Within r2SCAN meta-GGA, interstitial H in amorphous In-Ga-Zn-O with an In:Ga:Zn atomic ratio of 4:1:1 (mean over O sites bonded to 2 In + 1 Ga + 1 Zn) (remark: a learned potential made the glass; not checked against measurements) is found to have a ΔE vs the average O site for the +1 charge state of 0.11 eV.

O-site vacancy in a low-density amorphous InGaZnO4 model (5.53 g/cm³) (mean over O sites bonded to 1 Ga + 2 Zn) was studied in r2SCAN meta-GGA (remark: a learned potential made the glass; not checked against measurements), where its ΔE vs the average O site for the +2 charge state equals -0.12 eV.

O-site vacancy in amorphous quaternary In–Ga–Zn–O, In:Ga:Zn = 5:1:6 (mean over O sites bonded to 3 In + 1 Zn) was studied in r2SCAN meta-GGA (remark: a learned potential made the glass; not checked against measurements), where its ΔE vs the average O site for the +2 charge state equals -0.02 eV.

Within r2SCAN meta-GGA, an O vacancy in amorphous In-Ga-Zn oxide (In:Ga:Zn = 2:3:1) (mean over O sites bonded to 2 Ga + 2 Zn) (remark: a learned potential made the glass; not checked against measurements) is found to have a ΔE vs the average O site for the +2 charge state of -0.06 eV.

Within r2SCAN meta-GGA, interstitial H in amorphous In-Ga-Zn-O with an In:Ga:Zn atomic ratio of 2:1:3 (mean over O sites bonded to 1 In + 3 Zn) (remark: a learned potential made the glass; not checked against measurements) is found to have a ΔE vs the average O site for the +1 charge state of -0.05 eV.

an O vacancy in amorphous Ga-Zn oxide (Ga:Zn = 1:1) (mean over O sites bonded to 2 Ga + 1 Zn) was studied in r2SCAN meta-GGA (remark: a learned potential made the glass; not checked against measurements), where its ΔE vs the average O site for the +2 charge state equals 0.12 eV.

interstitial H in amorphous In-Ga-Zn-O with an In:Ga:Zn atomic ratio of 3:1:2 (mean over O sites bonded to 3 In + 1 Zn) was studied in r2SCAN meta-GGA (remark: a learned potential made the glass; not checked against measurements), where its ΔE vs the average O site for the +1 charge state equals 0.05 eV.

Within r2SCAN meta-GGA, H interstitial in amorphous In-Zn-O (In:Zn = 1:1) (mean over O sites bonded to 4 In) (remark: a learned potential made the glass; not checked against measurements) is found to have a ΔE vs the average O site for the +1 charge state of 0.10 eV.

interstitial H in amorphous In-Ga-Zn-O with an In:Ga:Zn atomic ratio of 2:2:1 (mean over O sites bonded to 1 In + 2 Ga) was studied in r2SCAN meta-GGA (remark: a learned potential made the glass; not checked against measurements), where its ΔE vs the average O site for the +1 charge state equals 0.07 eV.

H interstitial in amorphous In-Ga-O (In:Ga = 1:5) (mean over O sites bonded to 2 In + 1 Ga) was studied in r2SCAN meta-GGA (remark: a learned potential made the glass; not checked against measurements), where its ΔE vs the average O site for the +1 charge state equals -0.14 eV.

O-site vacancy in amorphous quaternary In–Ga–Zn–O, In:Ga:Zn = 1:2:1 (mean over O sites bonded to 2 In + 1 Zn) was studied in r2SCAN meta-GGA (remark: a learned potential made the glass; not checked against measurements), where its ΔE vs the average O site for the +2 charge state equals -0.15 eV.

O-site vacancy in amorphous quaternary In–Ga–Zn–O, In:Ga:Zn = 1:3:2 (mean over O sites bonded to 1 In + 3 Zn) was studied in r2SCAN meta-GGA (remark: a learned potential made the glass; not checked against measurements), where its ΔE vs the average O site for the +2 charge state equals -0.37 eV.

Within r2SCAN meta-GGA, interstitial H in amorphous Ga-Zn oxide (Ga:Zn = 2:1) (mean over O sites bonded to 3 Ga + 1 Zn) (remark: a learned potential made the glass; not checked against measurements) is found to have a ΔE vs the average O site for the +1 charge state of 0.26 eV.

interstitial H in amorphous In-Ga-Zn-O with an In:Ga:Zn atomic ratio of 1:1:2 (mean over O sites bonded to 2 In + 2 Zn) was studied in r2SCAN meta-GGA (remark: a learned potential made the glass; not checked against measurements), where its ΔE vs the average O site for the +1 charge state equals 0.01 eV.

an O vacancy in amorphous In-Ga-Zn oxide (In:Ga:Zn = 3:2:1) (mean over O sites bonded to 1 In + 1 Ga + 1 Zn) was studied in r2SCAN meta-GGA (remark: a learned potential made the glass; not checked against measurements), where its ΔE vs the average O site for the +2 charge state equals -0.05 eV.

Within r2SCAN meta-GGA, an O vacancy in amorphous Ga-Zn oxide (Ga:Zn = 5:1) (mean over O sites bonded to 2 Ga + 2 Zn) (remark: a learned potential made the glass; not checked against measurements) is found to have a ΔE vs the average O site for the +2 charge state of -0.02 eV.